Calculated properties

formula & space group & method & remark & volume [Å³ per atom] \\
\hline
WMo2Se6 & Cm & rev-vdW-DF2 & - & 21 \\
Ti2VPtN & No. 65 & DFT-PBEsol & doubtful: it relaxed to a cell whose proportions differ from the given one's by over 8% & 13 \\